Calculated properties

GaZnAg₂Ca₄ (space group R-3m), Cd-on-Ag substitution, 1 in 8 by DFT (PBEsol) → electronic density of states near the Fermi level (within about 0.4 eV) 0.620 states/eV per atom
MgZn2S3 (space group Cmc21), neutral Zn vacancy, 48-atom cell by r2SCAN0 → calculated widest gap in the density of states around E_F 3.307 eV, total magnetic moment per cell 2 μB, max. atomic spin moment m_s 0.331 μB
Pb₅S₄Se (space group I4/m), Br-on-Se substitution, 1 in 4 by DFT (PBEsol) → calculated E_LUMO − E_HOMO 0.000 eV
CrW (space group Imma), (001) surface, 8.5 Å film by PBEsol+DMFT → highest long-lived on-site d-electron moment in the paramagnetic (PM) phase 0.360 μB, maximum short-time (τ = 0) d-shell moment 2.017 μB, quasiparticle mass renormalization 1.225
AlRh₄Ca₂Si₃ (space group P-4m2), neutral Al monovacancy, 40-atom cell, from the pure elements by DFT (PBEsol) (remark: doubtful) → energy of formation 1.31 eV
NbSe₂ (space group P6₃/mmc), Ge-on-Se substitution (site 2 of 2), 1 in 32 by r2SCAN+D3(BJ) (remark: doubtful) → ΔE_sub 2.79 eV
UIrAl (space group P-62m), (10-10) surface, 5.9 Å film by DFT (PBEsol) → electronic density of states near the Fermi level (within about 0.2 eV) 1.968 states/eV per atom, spin polarization around the Fermi energy 67.55 %, max. atomic spin moment m_s 1.982 μB
Bi₂Pb₂S₃Po₂ (space group P-3m1), neutral Pb antisite on the S site (next to 3 Bi and 3 Pb), 36-atom cell, from the pure elements by hybrid DFT (HSE06) (remark: doubtful: it includes the strain energy of another functional's geometry) → energy of formation 2.96 eV